* Cs2SeS2 (Cmc21), -2% uniaxial strain along [001]: r²SCAN mean electron effective mass 0.61 electron masses